BaZrF6 in Cmme (-1.5% biaxial strain in the (001) plane) was studied in G0W0+BSE, where its ground-state direct-exciton binding energy equals 2.410 eV, its energy of the lowest optically active exciton equals 9.178 eV and its index of refraction n at a wavelength of 589 nm accounting for electron-hole attraction equals 1.547.

In experiments on SnO2 (rutile, P42/mnm), the exciton binding energy is 0.033 eV (single crystal, 1.3 K, Rydberg of series n = 2 to 5, exciton absorption series) and the refractive index is 2 (approximate). tetragonal SnO2 in I-42d, #122 was studied in HSE06+BSE, where its ground-state direct-exciton binding energy equals 1.136 eV, its energy of the lowest optically active exciton equals 3.042 eV and its index of refraction n at a wavelength of 589 nm accounting for electron-hole attraction equals 1.859.

Within HSE06+BSE, trigonal RbNaZrF6 in P312, #149 is found to have a ground-state direct-exciton binding energy of 4.098 eV, an energy of the lowest optically active exciton of 6.275 eV and an index of refraction n at a wavelength of 589 nm accounting for electron-hole attraction of 1.467.

Within HSE06+BSE, trigonal Tl2ZrF6 in P-3m1, #164 (+3% biaxial strain parallel to (0001), zero out-of-plane strain) is found to have a ground-state direct-exciton binding energy of 0.875 eV, an energy of the lowest optically active exciton of 5.418 eV and an index of refraction n at a wavelength of 589 nm accounting for electron-hole attraction of 1.887.

Within HSE06+BSE, monoclinic Mg2S3O in P2_1, #4 is found to have a ground-state direct-exciton binding energy of 0.595 eV.

Within HSE06+BSE, tetragonal BaPbMo2O8 in I-4, #82 is found to have a ground-state direct-exciton binding energy of 1.179 eV, an energy of the lowest optically active exciton of 3.670 eV and an index of refraction n at a wavelength of 589 nm accounting for electron-hole attraction of 2.259.

monoclinic RbCN in Cc, #9 (using the KCN cell parameters) was studied in G0W0+BSE, where its ground-state direct-exciton binding energy equals 2.556 eV, its energy of the lowest optically active exciton equals 6.162 eV and its index of refraction n at a wavelength of 589 nm accounting for electron-hole attraction equals 1.525.

cubic Rb2TiF6 in Fm-3m, #225 was studied in HSE06+BSE, where its ground-state direct-exciton binding energy equals 4.028 eV, its energy of the lowest optically active exciton equals 3.755 eV, its 589 nm reflectivity equals 4.515 % and its refractive index at 589 nm equals 1.540.